Simulation summary

Task: estimate the DFT-HSE06 result for SnGe2Te3 (No. 71).
Answer: computed band gap E_g 0.18 eV

Task: estimate the DFT-PBEsol result for La5N4Sb (C2/m) (-0.5% biaxial strain in the (010) plane).
Answer: computed band gap E_g 0.00 eV

Task: estimate the HSE06@PBE result for Sr2ZrSnO6 (P4/mbm).
Answer: computed band gap E_g 4.26 eV

Task: estimate the GW (G₀W₀@PBE) result for rock-salt GeS (No. 225) (remark: doubtful: the gap is so narrow that the bands may be crossed or inverted).
Answer: computed band gap E_g 0.10 eV
In experiments on GeS (orthorhombic, Pnma), the band gap is 1.74 eV (4.2 K).